Computed values

* YCuZrS₄ (Imma): r2SCAN lattice vibrational free energy at 298 K -9 meV per atom
* CuNiP₂O₇ (C2): r²SCAN+U lattice vibrational free energy at 600 K -9 meV per atom
* Bi2In3S7 (Cmc21): r²SCAN+rVV10 lattice vibrational free energy at 200 K -2 meV per atom
* SiSeS (Ima2): r²SCAN+rVV10 lattice vibrational free energy at 298 K 0.0 meV per atom
* CuGaTeSe (R3m): r²SCAN+rVV10 lattice vibrational free energy at 200 K -5 meV per atom
* CsBi(SeO₄)₂ (R3̄): r2SCAN lattice vibrational free energy at 298 K 14 meV per atom
* Ga₂AlAsTe₃ (Cm): r²SCAN+rVV10 lattice vibrational free energy at 200 K 0.0 meV per atom
* TlH₂PO₃ (Pna2₁): r2SCAN lattice vibrational free energy at 600 K 2 meV per atom
* MgHg₂Te₃ (Cc): r²SCAN+rVV10 lattice vibrational free energy at 100 K 8 meV per atom
* D022 VPd₃ (I4/mmm): r2SCAN lattice vibrational free energy at 200 K 5 meV per atom
* Tl₂CdGeTe₄ (I4̄2m): r²SCAN+rVV10 lattice vibrational free energy at 100 K 3 meV per atom
* CaSn₅Te₆ (C2/m): r²SCAN+rVV10 lattice vibrational free energy at 100 K 5 meV per atom
* BaAg₂SiSe₃S (P1): r²SCAN+rVV10 lattice vibrational free energy at 200 K -5 meV per atom
* Ni₂WSe₄ (I4̄2m): r²SCAN+rVV10 lattice vibrational free energy at 200 K 2 meV per atom
* LiTlO₂ (I4₁/amd): r2SCAN lattice vibrational free energy at 298 K -3 meV per atom
* Ga₅P₃Se₂S (Pmm2): r2SCAN lattice vibrational free energy at 298 K -4 meV per atom
* SnP₂Se₃S₃ (R3): r²SCAN+rVV10 lattice vibrational free energy at 298 K -8 meV per atom
* CuMnInSe3 (Cm): r²SCAN+rVV10 lattice vibrational free energy at 200 K -5 meV per atom
* alpha-HIO₃: r²SCAN+rVV10 lattice vibrational free energy at 600 K 2 meV per atom
* GaSe₂ (P1): r²SCAN+rVV10 lattice vibrational free energy at 200 K 0.0 meV per atom
* HgZnSeS (R3m): r²SCAN+rVV10 lattice vibrational free energy at 200 K -6 meV per atom
* Se₂F (P1): r²SCAN+rVV10 lattice vibrational free energy at 200 K 4 meV per atom
* CuInSe2 (P-4m2): r²SCAN+rVV10 lattice vibrational free energy at 200 K -6 meV per atom
* Ag₅AuF₈ (I4̄): r2SCAN lattice vibrational free energy at 200 K 2 meV per atom